Hf_Y in cubic Y2O3 (charge state -1, at the Y site coordinated by 6 O at 2.25–2.33 Å) was studied in r2SCAN (remark: such values missed their lab check), where its initial-state shift in O 1s core-electron binding energy (ΔCEBE) from its perfect-crystal value, for a single atom 4.3 Å from the defect center equals -0.43 eV and its initial-state shift in O 1s core-electron binding energy (ΔCEBE) from its perfect-crystal value, for a single atom 5.4 Å from the defect center equals -0.39 eV.
Within r2SCAN, Re on Mg's site in MgO in Fm-3m (charge -1) (remark: such values missed their lab check) is found to have an initial-state O 1s BE shift vs. the perfect crystal (avg. of 6 atoms, 2.3 Å from defect center) of -0.33 eV and an initial-state O 1s BE shift vs. the perfect crystal (avg. of 2 atoms, 4.7 Å from defect center) of -0.35 eV.
Within r2SCAN, the (Si_Hf + Zr_Hf) complex in monoclinic HfO2 (charge state 0) (remark: such values missed their lab check) is found to have an initial-state shift in O 1s core-electron binding energy (ΔCEBE) from its perfect-crystal value, for a single atom 1.0 Å from the defect center of 0.21 eV, an initial-state shift in O 1s core-electron binding energy (ΔCEBE) from its perfect-crystal value, for a single atom 1.6 Å from the defect center of -0.49 eV, an initial-state O 1s ΔBE referenced to the defect-free host (1 atom, distance to defect center 2.7 Å, algebraic minimum over 2 nonequivalent sites at that distance) of -0.09 eV, an O 1s BE shift vs. defect-free bulk in the initial-state approximation (single atom 2.7 Å from the defect centre, higher-valued of 2 environments at this distance) of 0.58 eV, an initial-state O 1s ΔBE referenced to the defect-free host (1 atom, distance to defect center 2.9 Å, algebraic minimum over 2 nonequivalent sites at that distance) of 0.17 eV and an O 1s BE shift vs. defect-free bulk in the initial-state approximation (single atom 2.9 Å from the defect centre, higher-valued of 2 environments at this distance) of 0.58 eV.
Ge on La's site next to N on O's site in hexagonal La2O3 in P-3m1 (charge +2, on the O site with 4 La at 2.37 to 2.45 Å) was studied in r2SCAN (remark: such values missed their lab check), where its initial-state shift in O 1s core-electron binding energy (ΔCEBE) from its perfect-crystal value, for a single atom 2.2 Å from the defect center equals 2.19 eV, its initial-state shift in O 1s core-electron binding energy (ΔCEBE) from its perfect-crystal value, for a single atom 2.3 Å from the defect center equals 1.02 eV, its initial-state O 1s BE shift vs. the perfect crystal (avg. of 2 atoms, 2.7 Å from defect center) equals 1.06 eV, its initial-state shift in O 1s core-electron binding energy (ΔCEBE) from its perfect-crystal value, for a single atom 3.1 Å from the defect center equals -0.17 eV, its initial-state shift in O 1s core-electron binding energy (ΔCEBE) from its perfect-crystal value, for a single atom 3.5 Å from the defect center equals 0.29 eV and its initial-state shift in O 1s core-electron binding energy (ΔCEBE) from its perfect-crystal value, for a single atom 3.6 Å from the defect center equals 0.24 eV.
The (Ti_Ga + Zn_Ga) complex in β-Ga2O3 (charge state 0, at the Ga site coordinated by 6 O at 1.94–2.07 Å) was studied in r2SCAN (remark: such values missed their lab check), where its initial-state O 1s ΔBE referenced to the defect-free host (1 atom, distance to defect center 3.3 Å, algebraic minimum over 2 nonequivalent sites at that distance) equals -0.48 eV, its O 1s BE shift vs. defect-free bulk in the initial-state approximation (single atom 3.3 Å from the defect centre, higher-valued of 2 environments at this distance) equals 0.44 eV, its initial-state O 1s ΔBE referenced to the defect-free host (1 atom, distance to defect center 3.4 Å, algebraic minimum over 2 nonequivalent sites at that distance) equals -0.37 eV and its O 1s BE shift vs. defect-free bulk in the initial-state approximation (single atom 3.4 Å from the defect centre, higher-valued of 2 environments at this distance) equals 0.01 eV.
Within r2SCAN, the (Mg_Zr + Ta_Zr) complex in monoclinic ZrO2 in P21/c (charge state -1) (remark: such values missed their lab check) is found to have an initial-state O 1s ΔBE referenced to the defect-free host (1 atom, distance to defect center 3.1 Å, algebraic minimum over 2 nonequivalent sites at that distance) of -0.68 eV, an O 1s BE shift vs. defect-free bulk in the initial-state approximation (single atom 3.1 Å from the defect centre, higher-valued of 2 environments at this distance) of 0.14 eV, an initial-state O 1s ΔBE referenced to the defect-free host (1 atom, distance to defect center 3.2 Å, algebraic minimum over 2 nonequivalent sites at that distance) of -0.60 eV, an O 1s BE shift vs. defect-free bulk in the initial-state approximation (single atom 3.2 Å from the defect centre, higher-valued of 2 environments at this distance) of -0.01 eV, an initial-state shift in O 1s core-electron binding energy (ΔCEBE) from its perfect-crystal value, for a single atom 3.8 Å from the defect center of 0.05 eV and an initial-state shift in O 1s core-electron binding energy (ΔCEBE) from its perfect-crystal value, for a single atom 3.9 Å from the defect center of -0.46 eV.
Hf on Al's site next to Mg on Al's site in alpha-Al2O3 in R-3c (charge 0) was studied in r2SCAN (remark: such values missed their lab check), where its initial-state shift in O 1s core-electron binding energy (ΔCEBE) from its perfect-crystal value, for a single atom 1.4 Å from the defect center equals -0.07 eV, its initial-state shift in O 1s core-electron binding energy (ΔCEBE) from its perfect-crystal value, for a single atom 1.5 Å from the defect center equals 0.15 eV, its initial-state shift in O 1s core-electron binding energy (ΔCEBE) from its perfect-crystal value, for a single atom 2.3 Å from the defect center equals -0.37 eV, its initial-state shift in O 1s core-electron binding energy (ΔCEBE) from its perfect-crystal value, for a single atom 2.4 Å from the defect center equals 0.31 eV, its initial-state shift in O 1s core-electron binding energy (ΔCEBE) from its perfect-crystal value, for a single atom 2.5 Å from the defect center equals -0.61 eV and its initial-state shift in O 1s core-electron binding energy (ΔCEBE) from its perfect-crystal value, for a single atom 2.6 Å from the defect center equals 0.53 eV.
Within r2SCAN, the (Sc_Hf + Sr_Hf) complex in HfZrO4 in Pc (-1 charge state, polar o-phase, Hf and Zr ordered on alternate (001) planes) (remark: such values missed their lab check) is found to have an initial-state O 1s ΔBE referenced to the defect-free host (1 atom, distance to defect center 4.2 Å, algebraic minimum over 2 nonequivalent sites at that distance) of -0.62 eV and an O 1s BE shift vs. defect-free bulk in the initial-state approximation (single atom 4.2 Å from the defect centre, higher-valued of 2 environments at this distance) of -0.49 eV.